{"compound": "tetragonal Ag2 Sr1 Zn2(100) surface", "space_group": "P4/nmm", "system": "t_film = 4.5 Å", "method": "HSE", "remark": "doubtful", "electron work function [eV]": 3.36}
{"compound": "monoclinic As1 Sb1 Sn1 Zn1(010) surface", "space_group": "Cc", "system": "t_film = 12.9 Å", "method": "HSE", "E_surf [J m-2]": 0.54}
{"compound": "gamma-MoC", "space_group": "P-6m2", "system": "Pd substituting for Mo, 1 in 18", "method": "rev-vdW-DF2", "remark": "doubtful: it includes the strain energy of another functional's geometry", "energy of substitution [eV]": 3.30}
{"compound": "Sc4H11F", "space_group": "Cm", "system": "neutral H vacancy (site 7 of 11), 32-atom cell, from the pure elements", "method": "MACE-MPA-0 (machine-learned potential)", "remark": "doubtful: a label or description may not fit the structure that was computed", "defect formation enthalpy ΔHf [eV]": 0.10}
{"compound": "Ti2Nb2CN3", "space_group": "P4mm", "system": "neutral Nb vacancy (next to 4 C and 2 N), 32-atom cell", "method": "SCAN+rVV10", "N(E) within ~0.4 eV of EF [states/eV per atom]": 0.410}
{"compound": "tetragonal K2 Na1 Nb1 Se4", "space_group": "I-42m", "method": "TASK", "computed smallest valence-to-conduction band gap at the same k-point [eV]": 2.443}
{"compound": "orthorhombic Cu2 Ge1 Se3(110) surface", "space_group": "Cmc2_1", "system": "t_film = 11.7 Å", "method": "r²SCAN+D3(BJ)-ATM", "E_surf [J m-2]": 0.46}
{"compound": "trigonal Ni3 Sr2", "space_group": "P-3m1", "method": "HSE03", "computed energy band gap [eV]": 0.00}
{"compound": "La3RuIn", "system": "(10-10) film, about 13 Å thick (on the ordered crystal's own axes)", "method": "GGA-PBEsol", "N(E) within ~0.2 eV of EF [states/eV per atom]": 0.868}
{"compound": "K2PbSeTe", "space_group": "P21/m", "system": "(010) surface, 11.3 Å film", "method": "PBEsol+D3", "remark": "doubtful: it includes the strain energy of another functional's geometry", "E_surf [J m-2]": 0.32}
{"compound": "rhombohedral Hg1 Mn1 Se2", "space_group": "R-3m", "method": "HSE", "N(E) within ~0.2 eV of EF [states/eV per atom]": 0.128, "spin polarization around the Fermi energy [%]": 99.81, "maximum site-projected spin moment [μB]": 3.734}
{"compound": "hexagonal Cr1 Ir6 Ti1", "space_group": "P-6m2", "system": "C_i (q = 0) defect, supercell of 24 atoms", "method": "r²SCAN+rVV10", "remark": "doubtful: a missing or small moment may come from starting with too little spin, or none", "N(E) within ~0.4 eV of EF [states/eV per atom]": 0.579}